Computed values

Calculations on InAl5Sb2As4 in Pmm2 with PBEsol yield a heat of formation of -0.27 eV per atom. With PBE, we obtain for MoZrHf2C4 in C2/m an electronic density of states near the Fermi level (within about 0.2 eV) of 0.358 states/eV per atom. With r2SCAN, we obtain for L12 AgCu3 a heat of formation of 0.09 eV per atom. Calculations on Fe2Mn in Fmmm (+0.8% isotropic strain within the (010) plane) with PET-OMat-S (machine-learned potential) yield an E(ε) − E(0) of 1.416 meV atom⁻¹ and an avg. in-plane stress (+ = tension) of 2.428 GPa. Calculations on Sb4NBr in P3m1 with rev-vdW-DF2 yield a ρ_calc of 6.404 g/cc, a nearest-neighbor distance averaged over all atoms of 2.756 Å, a unit cell dimension a of 3.816 Å, a lattice parameter c of 23.89 Å and a mean first-shell distance at the Br site of 3.508 Å. Calculations on a two-dimensional (2D) nanosheet of BiSb5Se9 (uniaxial strain of +2.4% in the sheet plane, transverse to the shortest primitive vector, no Poisson relaxation) with HSE06@PBE yield an ionization potential of 5.71 eV. With PET-MAD-S 1.6 (machine-learned potential), we obtain for SnBi2Te4 in I-4m2 (at 4 GPa) a V/N of 32.4 Å³ per atom. Calculations on pyrochlore Y2Hf2O7 in Fd-3m (-3% biaxial strain in the (001) plane) with HSE06@PBE yield a theoretical band-gap energy of 4.63 eV. With PBE+D3(BJ), we obtain for ReSSe in R3m a ρ_calc of 9.172 g/cc, a nearest-neighbor distance averaged over all atoms of 2.436 Å, a unit cell dimension a of 3.123 Å, a lattice parameter c of 19.11 Å and a mean bond length between the Re site and its 6 nearest neighbours of 2.472 Å. With WC, we obtain for NiTeSe in P3m1 an electronic density of states near the Fermi level (within about 0.2 eV) of 0.482 states/eV per atom and an average Fermi velocity of 5.503 10⁵ m/s. Calculations on B4Sb3P in P-43m with PBEsol yield a ρ_calc of 5.659 g/cc, a nearest-neighbor distance averaged over all atoms of 2.106 Å, a unit cell dimension a of 5.052 Å and a mean bond length between the B site and its 4 nearest neighbours of 2.192 Å. Calculations on CuNi2Mn in Cmmm with LDA (remark: not the ground state) yield a heat of formation of 0.09 eV per atom.